Calculated properties

| crystal | symmetry | case | method | remark | result | experimental value |
|---|---|---|---|---|---|---|
| CsLaZnTe3 | Cmcm | Al substituting for Zn, 25% Al | PBE+D3(BJ) | - | calculated widest DOS gap near the Fermi level E$_{F}$ 1.402 eV; calculated E$_{LUMO}$ − E$_{HOMO}$ 0.000 eV | undoped CsLaZnTe3 (orthorhombic, Cmcm): band gap 2.12 eV (approximate) |
| rhodium (Rh) | Fm$\bar{3}$m | (111) facet, film thickness 6.6 Å | MEAM (force field) | - | E$_{surf}$ 2.60 J/m2 | - |
| ordered W$_{0.5}$Mo$_{0.5}$Se$_{2}$ | C2/m | - | PET-OMat-S+D3(BJ) (machine-learned potential) | - | formation energy per atom -0.62 eV/atom | - |
| tungsten (W) | Im$\bar{3}$m | (111) facet, film thickness 16.4 Å | EAM (force field) | - | E$_{surf}$ 3.33 J/m2 | W (Im-3m): mean surface energy 2.8 J/m² (crystal-vapor) |
| MoW$_{2}$S$_{6}$ | Cm | 2D sheet, 2 layers thick | PBE | - | E$_{vac}$ − E$_{CBM}$ 4.04 eV | - |
| La$_{4}$Y$_{2}$O$_{9}$ | C2/m | (100) facet, film thickness 13.5 Å | r2SCAN | - | calculated smallest valence-to-conduction band gap at the same k-point 2.497 eV | - |
| ordered Na$_{0.5}$Li$_{0.5}$Cl | P4/mmm | (110) facet, film thickness 8.1 Å | r2SCAN | - | E$_{vac}$ − E$_{CBM}$ 0.88 eV | - |
| arsenic triselenide (As$_{2}$Se$_{3}$) | C2/m | 2D sheet, 2 layers thick | MACE-MPA-0+D3(BJ) (machine-learned potential) | - | energy of cleavage 0.35 J/m2 | - |
| CsCrS$_{2}$ | R$\bar{3}$m | (11$\bar{2}$0) facet, film thickness 3.7 Å | HSE06 | - | maximum atom-resolved spin moment 2.842 μB | - |
| delta′-niobium nitride | - | (10$\bar{1}$0) facet, film thickness 7.7 Å | PBEsol | doubtful: it includes the strain energy of another functional's geometry | E$_{surf}$ 2.51 J/m2 | - |
| Zn$_{6}$SSe$_{4}$Te | P3m1 | neutral Se-site vacancy (V$_\text{Se}$) (site 3 of 4), 36-atom cell, μ$_{i}$ = μ$_{i}$(pure element) | PBE+D3(BJ) | doubtful: it includes the strain energy of another functional's geometry | formation enthalpy 3.31 eV | - |
| RuNiSi$_{2}$ | Pmn2$_{1}$ | (010) facet, film thickness 5.5 Å | r2SCAN | - | mean NN distance 2.315 angstrom; height difference between the highest and lowest nuclei in the film 4.461 angstrom; shortest interatomic distance d$_{min}$ 2.281 angstrom | - |
| WSSe | P$\bar{3}$m1 | 2D sheet, 1 ML | PET-OMat-S (machine-learned potential) | doubtful: it includes the strain energy of another functional's geometry | formation energy per atom -0.68 eV/atom | - |
| ordered Ge$_{0.5}$Si$_{2.5}$N$_{4}$ | I$\bar{4}$ | neutral Si-site vacancy (V$_\text{Si}$) (site 2 of 2), periodic cell with 28 atoms | LDA | - | average outward breathing displacement of the defect's nearest neighbours 0.191 angstrom; maximum atomic displacement in the host lattice 0.237 angstrom | - |
| ordered Hf$_{0.5}$Ti$_{0.5}$O$_{2}$ | P2$_{1}$/m | - | r2SCAN | - | a-axis length 6.090 angstrom; b lattice parameter 3.593 angstrom; unit-cell parameter c 6.806 angstrom | - |
| ordered Mg$_{0.5}$Zn$_{0.5}$O | C2 | neutral Mg-site vacancy (V$_\text{Mg}$) (site 2 of 3), 36-atom cell, μ$_{i}$ = μ$_{i}$(pure element) | SevenNet-l3i5 (machine-learned potential) | - | formation enthalpy 7.81 eV | - |
| Sb2Te3 | R-3m | sheet, 1 layer | revPBE+D3 | - | m$_{h}$* (harmonic average over directions) 0.257 m0 | - |
| GaSe | P-6m2 | Ge substituting for Ga (site 1 of 2), 1 in 16 | LDA | - | substitution energy E$_{sub}$ 1.59 eV | - |
| α-quartz germanium dioxide | - | (0001) facet, film thickness 9.6 Å | HSE06@PBE | - | ionization potential 9.62 eV | - |
| ordered In$_{0.2}$Ga$_{0.4}$Al$_{0.4}$Sb | Cm | - | SevenNet-l3i5 (machine-learned potential) | - | volume 31.2 Å³/atom | - |
| LaAuGe | P6$_{3}$mc | - | PBEsol | doubtful | electronic density of states near the Fermi level (within about 0.2 eV) 0.185 states/eV per atom | - |
| germanium phosphide (GeP) | C2/m | 2D sheet, 2 layers thick | PBE+D3(BJ) | - | E$_{vac}$ − E$_{CBM}$ 4.21 eV | - |
| SnSi2C3 | P3m1 | neutral C-on-Si antisite (site 2 of 2), 24-atom cell, from the pure elements | PW91 | - | formation enthalpy 4.73 eV | - |
| MoSi2-type FeAl$_{2}$ | - | (110) facet, film thickness 8.4 Å | PBEsol | doubtful | E$_{surf}$ 2.11 J/m2 | - |